DFT results

Calculations on Ti3GaAl2(100) in C2/m (film thickness 16.9 Å) with r2SCAN yield a surface energy per unit area of 2.3 J/m2.

Calculations on potassium nitrite(010) in P2_1/c (film thickness 14.3 Å) with r2SCAN yield a surface energy per unit area of 0.2 J/m2.

Calculations on ThFe2Ge2(101) in I4/mmm (film thickness 3.8 Å) with HSE06 (remark: doubtful: it includes the strain energy of another functional's geometry) yield a surface energy per unit area of 0.7 J/m2.

Calculations on the (100) surface of Hf2IrSi2 in Immm (3.8 Å film) with TM (remark: doubtful: it includes the strain energy of another functional's geometry) yield a surface energy per unit area of 2.8 J/m2.

With r²SCAN+SOC, we obtain for the (100) surface of LaIr2GeSi in I4mm (12.4 Å film) (remark: doubtful: it includes the strain energy of another functional's geometry) a surface energy per unit area of 1.6 J/m2.

With HSE06, we obtain for Ti4InGeC2(11-20) in P-6m2 (film thickness 7.7 Å) (remark: doubtful: it includes the strain energy of another functional's geometry) a surface energy per unit area of 2.4 J/m2.

Calculations on CaNi2P4(100) in Fddd (film thickness 3.8 Å) with HSE06 (remark: doubtful: it includes the strain energy of another functional's geometry) yield a surface energy per unit area of 0.8 J/m2.

With PET-OMAD-S (machine-learned potential), we obtain for MgPt8(110) in I4/mmm (film thickness 5.9 Å) a surface energy per unit area of 2.0 J/m2.

Calculations on Tl5BiSe4(010) in C2/m (film thickness 6.4 Å) with PBEsol yield a surface energy per unit area of 0.4 J/m2.

Calculations on Ir3Co(11-20) in R-3m (film thickness 6.7 Å) with PBEsol+SOC yield a surface energy per unit area of 3.1 J/m2.

With r²SCAN+SOC, we obtain for Pd3Au4(010) in Immm (film thickness 3.9 Å) (remark: doubtful: it includes the strain energy of another functional's geometry) a surface energy per unit area of 1.5 J/m2.

Calculations on SrY2Ni4Ga2(010) in C2/m (film thickness 8.1 Å) with HSE06 (remark: doubtful: it includes the strain energy of another functional's geometry) yield a surface energy per unit area of 1.3 J/m2.

Calculations on the (100) surface of CaMgGe in Pnma (7.4 Å film) with HSE03+SOC yield a surface energy per unit area of 0.9 J/m2.

Calculations on Ta3Mo4(0001) in R-3m (film thickness 19.5 Å) with PET-OMat-S (machine-learned potential) yield a surface energy per unit area of 3.2 J/m2.

Calculations on the (110) surface of MgSc2Zn in P4mm (6.6 Å film) with PET-OMAD-S (machine-learned potential) yield a surface energy per unit area of 1.1 J/m2.

With PBEsol, we obtain for the (11-20) surface of C40 VSi2 in P6422 (5.3 Å film) a surface energy per unit area of 2.5 J/m2.